{"formula": "thermal atomic layer deposition of CoSi2 from CoH(PF3)4 followed by SiH3N(CH3)2 on the mixed Co/Si-terminated CoSi2(110) surface", "case": "doses: 10 Pa for 2 s then 100 Pa for 10 s, with 5 s purges", "xc": "a mean-field microkinetic model on rev-vdW-DF2 (worse than guessing on published processes)", "remark": "this model missed its lab check; growth from the precursor alone may be false; some by-products' volatility is assumed; saturation is unsure, as dense layers rebuild the surface; no growth of CoSi2, with solid C favoured; that may be false, as this functional puts deposition too far uphill", "net Co loading per cycle at T = 200 °C [atoms/nm²]": 0.00, "net Si loading per cycle at T = 200 °C [atoms/nm²]": 0.00, "net Co loading per cycle at T = 300 °C [atoms/nm²]": 0.00, "net Si loading per cycle at T = 300 °C [atoms/nm²]": 0.00, "net Co loading per cycle at T = 400 °C [atoms/nm²]": 0.00, "net Si loading per cycle at T = 400 °C [atoms/nm²]": 0.00}
{"formula": "Co deposition on an Co(0001) substrate by thermal ALD with sequential exposures to Co(CO)3(NO) and then H2O", "case": "doses: 10 Pa for 2 s then 100 Pa for 10 s, with 5 s purges", "xc": "a mean-field microkinetic model on r2SCAN+rVV10//rev-vdW-DF2 (worse than guessing on published processes)", "remark": "this model missed its lab check; the model has no sink for the precursor's carbon, so any that stays limits growth; no growth of Co, with solid CoN (which is unstable to its elements at 300 °C, and so stands for an impure film) favoured; that may be false, as this functional puts deposition too far uphill", "net Co loading per cycle at T = 100 °C [atoms/nm²]": 0.011}
{"formula": "thermal ALD of CoSi on Co/Si-terminated CoSi(100) from Co(iPr-amd)2, then SiH4", "case": "doses: 10 Pa for 2 s then 100 Pa for 10 s, with 5 s purges, iPr-amd: N,N'-diisopropylacetamidinate", "xc": "a mean-field microkinetic model on rev-vdW-DF2 (worse than guessing on published processes)", "remark": "this model missed its lab check; growth from the precursor alone may be false; the precursor already loosens a ligand as it lands; the model has no sink for the precursor's carbon, so any that stays limits growth; no growth of CoSi, with solid Si3N4 favoured; that may be false, as this functional puts deposition too far uphill; not yet steady", "net Co loading per cycle at T = 100 °C [atoms/nm²]": 0.017, "net Si loading per cycle at T = 100 °C [atoms/nm²]": 0.034}